{"formula": "bulk cubic P-43m ZrO2", "xc": "PBEsol on r2SCAN+rVV10 geometries", "remark": "not checked against measurements", "E − E(bulk monoclinic P21/c) [meV per cation]": 100.1}
{"formula": "bulk polar orthorhombic (Pca21) Hf0.5Zr0.5O2", "xc": "PBEsol on r2SCAN+rVV10 geometries", "remark": "not checked against measurements", "E − E(bulk monoclinic P21/c) [meV per cation]": 55.2}
{"formula": "bulk cubic P-43m HfO2", "xc": "r2SCAN on r2SCAN+rVV10 geometries", "remark": "not checked against measurements", "E − E(bulk monoclinic P21/c) [meV per cation]": 176.4}